First-principles data

Cu4LaY5 (P4/mmm, tetragonal) / r²SCAN / interband part of Im ε(ω) at a photon energy of 3 eV 6.4 / interband part of Im ε(ω) at a photon energy of 5 eV 6.6
I6RbU (C2/m, monoclinic) / HSE06 / calculated band gap 1.52 eV
PtIn (P63/mmc) / r²SCAN / width of the hyperbolic region 0.00 eV / average interband dielectric loss factor ε″ over the 800–2500 nm band 11
AgCu2Zr2 (P4/mbm, tetragonal) / r²SCAN / volume-normalized absorption cross section of a small nanosphere in water (400–700 nm) 16 μm²/μm³ / volume-normalized absorption cross section of a small nanosphere in water (700–1350 nm) 6.4 μm²/μm³
SrPt8P2 (C2/m) / r²SCAN / shear modulus G 57.8 GPa / Young's modulus of elasticity 158 GPa / Poisson coefficient 0.36 / density 15.7 g cm⁻³ / incompressibility K 190 GPa / universal anisotropy factor A_U 0.32
Se6Sn3Tl2 (C2/m, monoclinic) / r2SCAN+rVV10 / bare Drude plasma energy 2.38 eV / minimum principal-axis bare plasma energy ħω_p,min 2.04 eV / lowest plasmon energy 15.90 eV / solar energy absorption of an opaque layer 64 % / daylight transmittance of a 10 nm film 44 % / width of the hyperbolic region 0.00 eV
BCo3YZn (P6/mmm, hexagonal) / r2SCAN + SOC / MCA constant -0.73 MJ/m³ / MCA energy -0.12 meV per magnetic atom / spin part of the magnetisation 0.32 T
Na2CeYO4 (P2/m) / r2SCAN+U / average atomic basin volume of sodium from Bader analysis 8.8 Å3 / average atomic basin volume of cerium from Bader analysis 17.9 Å3 / average atomic basin volume of yttrium from Bader analysis 12.8 Å3 / average atomic basin volume of oxygen from Bader analysis 17.3 Å3
Ni6Y12Zn (Im-3, cubic) / r²SCAN / yttrium electric field gradient (V_zz) -3.13 ×10²¹ V/m² / asymmetry parameter η of the Y EFG tensor 0.61 / nickel electric field gradient (V_zz) -5.59 ×10²¹ V/m² / asymmetry parameter η of the Ni EFG tensor 0.99 / Ni NQCC (absolute value) 21.9 MHz / highest Ni NQR frequency 12.6 MHz
CuSi2Y2 (C2/m, monoclinic) / r²SCAN / saturation magnetization 0.091 T / spin polarization ratio at the Fermi level -40 %
HfRh5Sc4 (P4/mmm, tetragonal) / r²SCAN / volume-normalized absorption cross section of a small nanosphere in water (400–700 nm) 21 μm²/μm³ / volume-normalized absorption cross section of a small nanosphere in water (700–1350 nm) 6.8 μm²/μm³
EuHCl (P4/nmm) / r²SCAN / shear modulus G 28.6 GPa / Young's modulus of elasticity 70.9 GPa / Poisson coefficient 0.24 / density 5.61 g cm⁻³ / incompressibility K 45.2 GPa / universal anisotropy factor A_U 0.28
PRh6Sc2 (Fm-3m, cubic) / r²SCAN / 3d orbital population per Sc atom (occupied states) 1.7 / Sc 3d-band center vs. E_F (occupied states) -2.34 eV / 4d orbital population per Rh atom (occupied states) 8.3 / Rh 4d-band center vs. E_F (occupied states) -2.71 eV / 3p orbital population per P atom (occupied states) 3.2 / P 3p-band center vs. E_F (occupied states) -5.99 eV
La2NiIr (Amm2), 193Ir Mössbauer spectrum / r²SCAN / Ir isomer shift δ (vs. Ir metal) 2.49 mm/s
Mg2GaAl (C2/m) / r²SCAN / interband part of Im ε(ω) at a photon energy of 3 eV 9.5 / interband part of Im ε(ω) at a photon energy of 5 eV 1.6
Co3(P2O7)2 (P21/c) / r2SCAN+U / effective mass of electrons along the crystallographic a axis 2.7 m_0